When the Si-As pair (Si_{Ge}–As_{Ge}) in diamond-cubic Ge (at the measured lattice, charge +1, C3v symmetry, local vibrational mode: the 2nd highest of 2, mainly a stretch of As-Si) is calculated with r²SCAN, the isotope shift of the harmonic wavenumber (³⁰Si in place of ²⁸Si at the defect's Si) is -9.2 cm-1.
We ran r²SCAN on the Si-Si pair (Si_{Hf}–Si_{Hf}) in o-HfO2 in Pca2_1 (charge -2, C1 symmetry, local vibrational mode: the 2nd highest of 7) (remark: its lab check passed, but had no case like this) and found that its isotope shift of the harmonic wavenumber (³⁰Si in place of ²⁸Si at both of the defect's Si) is -7.5 cm-1 and its isotope shift of the harmonic wavenumber (¹⁸O in place of ¹⁶O at an O 1.64 Å from the defect's Si) is -13.3 cm-1.
When the Si-N pair (Si_{Y}–N_{O}) in C-type Y2O3 (charge +2, C1 symmetry, local vibrational mode: the 3rd highest of 5, mainly a stretch of O-Si) is calculated with r²SCAN (remark: its lab check passed, but had no case like this), the isotope shift of the harmonic wavenumber (³⁰Si in place of ²⁸Si at the defect's Si) is -8.2 cm-1 and the isotope shift of the harmonic wavenumber (¹⁸O in place of ¹⁶O at an O 1.68 Å from the defect's Si) is -22.5 cm-1.
When the P-Mg pair (P_{In}–Mg_{In}) in ZB InP (charge 0, C1 symmetry, local vibrational mode: the 9th highest of 12 found about its light atoms, in a phonon gap) is calculated with r²SCAN (remark: its lab check passed, but had no case like this; further local modes may be missing), the isotope shift of the harmonic wavenumber (²⁶Mg in place of ²⁴Mg at the defect's Mg) is -2.2 cm-1.
When the N-N pair (N_{i}–N_{i}) in wurtzite AlN (charge -2, Cs symmetry, local vibrational mode: the 2nd highest of 2, an asymmetric N-N-Al stretch) is calculated with r²SCAN, the isotope shift of the harmonic wavenumber (¹⁵N in place of ¹⁴N at both of the defect's N) is -16.9 cm-1 and the isotope shift of the harmonic wavenumber (¹⁵N in place of ¹⁴N at an N 1.54 Å from the defect's N) is -13.0 cm-1.
When a N interstitial defect (N_{i}) in 3C-SiC in F-43m (3C polytype, charge 0, C2v symmetry, local vibrational mode: the 4th highest of 4, in a phonon gap) is calculated with r²SCAN (remark: its lab check passed, but had no case like this), the isotope shift of the harmonic wavenumber (¹⁵N in place of ¹⁴N at the defect's N) is -3.2 cm-1.
We ran r²SCAN on the In-B pair (In_{Ga}–B_{Ga}) in hexagonal GaN (charge 0, C1 symmetry, local vibrational mode: the highest of 7 found about its light atoms) (remark: the defect has a further local mode, which wasn't calculated; may lie within the host's longitudinal optical band) and found that its isotope shift of the harmonic wavenumber (¹⁰B in place of ¹¹B at the defect's B) is 19.9 cm-1.
We ran r²SCAN on the O-Sb pair (O_{i}–Sb_{Si}) in zinc-blende SiGe (an ordered alloy, charge -1, Cs symmetry, local vibrational mode: the 7th highest of 8, in a phonon gap) (remark: its lab check passed, but had no case like this) and found that its isotope shift of the harmonic wavenumber (¹⁸O in place of ¹⁶O at the defect's O) is -4.9 cm-1.
We ran r²SCAN on the vacancy-B pair (v_{As}–B_{Ga}) in cubic GaAs (charge +3, C3v symmetry, local vibrational mode: the 2nd highest of 2) and found that its isotope shift of the harmonic wavenumber (¹⁰B in place of ¹¹B at the defect's B) is 17.0 cm-1.